Calculations on hexagonal magnesium boronitride (+3% uniaxial strain along [1-100], other dimensions held) with DFT-PBEsol (remark: doubtful) yield a mean high-frequency relative permittivity of 4.259 and a n_avg (long-wavelength limit, mean over directions) of 2.064.
With BEEF-vdW, we obtain for Pt2Ru (C2/m, monoclinic) an electronic density of states near the Fermi level (within about 0.4 eV) of 1.455 states/eV per atom.
Calculations on ZnCrF6 (R-3) with LDA+U yield a maximum spin magnetic moment on a single atom of 1.942 μB.
With DFT-PBEsol, we obtain for VBiPbO5 (P-1, triclinic) (-1% uniaxial strain along [001]) (remark: without LO-TO splitting) a maximum zone-center phonon frequency (no LO-TO splitting) of 851 cm-1.
Calculations on Cs3SbF6 (R3) with HSE06+BSE yield an Eb (lowest direct exciton) of 1.696 eV, an optical gap (lowest bright exciton) of 4.259 eV and a refractive index at 589 nm including excitonic effects of 1.668.
Calculations on Zn2AgTi (Fm-3m, cubic) with r²SCAN+SOC yield a V/N of 15.1 A^3/atom.
Calculations on Heusler SnCo2Mn (+3% biaxial strain in the (001) plane, other dimensions held) with DFT (LDA) yield an electronic density of states near the Fermi level (within about 0.2 eV) of 0.358 states/eV per atom, a mean magnitude of the group velocity on the Fermi surface of 4.956 10⁵ m/s, a spin polarization P close to the Fermi level of 73.94 %, a maximum spin magnetic moment on a single atom of 3.062 μB, an elastic strain energy of 29.15 meV per atom and an average in-plane normal stress (+ tensile, − compressive) of 11.77 GPa. Measurements on unstrained SnCo2Mn (L2_1, Fm-3m) find an ordered moment of 3.6 μB (for Mn).
Calculations on ScLuLa6O2 (Fm-3m, cubic) with DFT-PBEsol yield a Poisson's ratio from the Hill-averaged bulk and shear moduli of 0.262, a longitudinal sound speed in the polycrystalline material of 3.918 km s⁻¹, a transverse sound velocity vt of the polycrystalline aggregate of 2.226 km s⁻¹ and a Debye temperature ΘD from the average sound velocity of 249.4 K.